DFT results

Q: What does r2SCAN give for the RhCo₄ (110) surface [I4/mmm] (film 5.4 angstroms in thickness)?
A: The work function φ is 4.50 eV.

Task: estimate the LDA+U result for the SrPuO₄ (11-20) surface [R-3m] (film 5.8 angstroms in thickness) (remark: doubtful).
Answer: work function φ 5.38 eV

Task: estimate the PBEsol result for the (100) surface of YNiSiN [P4/nmm] (3.6 Å film).
Answer: work function φ 3.60 eV

Q: What does r2SCAN give for the Fe₂Ir (100) surface [C2/m] (film 4.2 angstroms in thickness)?
A: The work function φ is 4.36 eV.

Task: estimate the LDA result for a two-dimensional structure of GaSF [R3m] (4-layer slab) (remark: doubtful).
Answer: work function φ 3.35 eV

Q: What does LDA give for a (010) film of Sc2ZrNiAu2Al3 (about 12 Å thick ({10-10} on the underlying hexagonal axes), with Hg for the outermost Au)?
A: The work function φ is 3.16 eV.

Q: What does LDA give for Si substituting for As in a sheet of InAsS3 (1 in 4) (remark: doubtful)?
A: The work function φ is 5.35 eV.

Task: estimate the LDA result for a (001)-oriented film of Au₂Cu (t ≈ 11 Å, outermost Au atoms replaced with Pd).
Answer: work function φ 5.45 eV

Q: What does r2SCAN give for the Mg₂Si (010) surface [Pnma] (film 10.4 angstroms in thickness)?
A: The work function φ is 3.96 eV.

Q: What does HSE06 give for the (100) surface of La2Sc2Sb2P [I4/mmm] (4.8 Å film)?
A: The work function φ is 2.89 eV.

Q: What does PBEsol give for the (110) surface of Sc4ZrRh [C2/m] (12.6 Å film)?
A: The work function φ is 3.05 eV.

Q: What does PBEsol give for the C14 Laves phase Mg₂Eu (10-10) surface (film 16.2 angstroms in thickness)?
A: The work function φ is 2.97 eV.

Task: estimate the PBEsol+SOC result for the (100) surface of Fe5Ni7 [C2/m] (5.3 Å film).
Answer: work function φ 4.75 eV

Task: estimate the LDA result for the LaSc₅Zn₄ (101) surface [P4/mmm] (film 13.1 angstroms in thickness).
Answer: work function φ 3.68 eV

Task: estimate the HISS result for a (001)-oriented film of ZrTa₈Nb₂ (thickness: approx. 7 Å, indexing: ordered cell, substitution: Hf for outermost Ta).
Answer: work function φ 3.62 eV

Task: estimate the HISS+SOC result for the (100) surface of SrMgHfPt2 [I-4m2] (4.3 Å film).
Answer: work function φ 3.03 eV

Q: What does HSE06 give for a (001) film of Ti3Zn2O (about 8 Å thick (on the ordered crystal's own axes), with Zr for the outermost Ti)?
A: The work function φ is 3.34 eV.

Task: estimate the PBEsol result for the (110) surface of Au3Ag2 [P4/m] (9.0 Å film) (remark: doubtful).
Answer: work function φ 4.71 eV

Task: estimate the BLYP result for the FePd₃ (100) surface [I4/mmm] (film 3.8 angstroms in thickness).
Answer: work function φ 4.33 eV

Task: estimate the HSE06 result for a (100)-oriented film of Ru₅Rh (~12 Å slab cut parallel to {10-11} of the hexagonal parent structure, with Ni occupying the outermost Ru sites).
Answer: work function φ 4.89 eV

Task: estimate the SG4 result for the Au₆Ag₅Cu (001) surface [Immm] (film 18.2 angstroms in thickness).
Answer: work function φ 4.61 eV

Task: estimate the HSE06 result for the CoNi₂ (001) surface [Immm] (film 14.7 angstroms in thickness) (remark: doubtful: the cells may be in different spin or electronic states, so their differences needn't come from the stated change).
Answer: work function φ 4.01 eV

Q: What does HSE12 give for the V₄AgGaC₂ (11-20) surface [P-6m2] (film 4.3 angstroms in thickness)?
A: The work function φ is 3.88 eV.

Task: estimate the HISS result for the delta′-Ti₂N (101) surface [I4₁/amd] (film 14.9 angstroms in thickness).
Answer: work function φ 2.68 eV

Q: What does MVS give for the VFePt₂ (100) surface [Pmmn] (film 4.3 angstroms in thickness) (remark: doubtful)?
A: The work function φ is 4.77 eV.

Task: estimate the optB88-vdW result for the (001) surface of Ti2NbPd8 [C2/m] (12.0 Å film).
Answer: work function φ 4.07 eV

Task: estimate the HSE06 result for a (110)-oriented film of HfZrCSi (thickness ≈ 12 Å, indices referred to the ordered cell) (remark: doubtful).
Answer: work function φ 4.71 eV

Q: What does HISS give for the (0001) surface of Ca3Mg4Y2 [P-3m1] (10.2 Å film)?
A: The work function φ is 2.70 eV.

Task: estimate the HSE06 result for a (110)-oriented film of V₄WRu (t ≈ 8 Å, outermost Ru atoms replaced with Os).
Answer: work function φ 4.90 eV

Q: What does r2SCAN give for the (101) surface of Ca3La4 [I4/mmm] (3.7 Å film) (remark: doubtful: the cells may differ in a second way, such as a distortion that only some of them made, so their differences needn't come from the stated change)?
A: The work function φ is 2.85 eV.

Task: estimate the PBEsol result for the BaPt₂GeBi (100) surface [P2₁/m] (film 9.5 angstroms in thickness).
Answer: work function φ 3.64 eV

Q: What does HISS give for the CoIn₂ (100) surface [Fddd] (film 7.7 angstroms in thickness) (remark: doubtful: the cells may differ in a second way, such as a distortion that only some of them made, so their differences needn't come from the stated change)?
A: The work function φ is 3.99 eV.